Computed values

[r²SCAN] L10 MnPd: calculated E_gap = 0.00 eV
[HSE06] LiF (lithium fluoride): calculated E_gap = 11.67 eV [experiment: band gap = 13.6 eV (direct, at zone centre)]
[HSE06] trigonal K6MoO3(SO4)F4 (space group P3m1): calculated E_gap = 5.02 eV
[HSE06] Ag6Mo2O7ClF3 (space group P3m1): calculated E_gap = 3.14 eV
[HSE06] tetragonal SrZn(CO3)2 (space group P-42_1m): calculated E_gap = 5.61 eV
[HSE06] α-HoSF (remark: 4f levels left out): calculated E_gap = 2.12 eV
[HSE06] cubic AlBO3 (aluminum orthoborate) (space group P2_13): calculated E_gap = 7.44 eV
[r²SCAN] CrNi3Cu2Al4 (space group P4/mmm): calculated E_gap = 0.00 eV